Computed values

Q: What does HSE06 with spin-orbit coupling give for NiSiSe (space group Pca2_1, orthorhombic)?
A: The calculated band gap is 0.34 eV.

Task: estimate the HSE06 result for VO2F (space group P1, triclinic).
Answer: calculated band gap 3.16 eV